* rhombohedral TiNiF6 (space group R-3): HSE06 computed band gap 4.99 eV